DFT results

Task: estimate the PBEsol ΔSCF on r2SCAN+rVV10 geometries result for a surface Zr atom (bonded to 7 O; 1.5 Å below the adsorbate-free surface's top heavy atom) beside reacted benzotriazole (split into C6H4N3 (on Zr) and H (on O)) on hydroxylated monoclinic ZrO2(-111) surface (4.5 bridging OH/nm²) (at a coverage of 0.75/nm²) (remark: its lab check passed, but had no case like this; other products may be lower; less sure for a transition metal in a compound).
Answer: Zr 3d5/2 core-level shift with respect to the substrate line -0.22 eV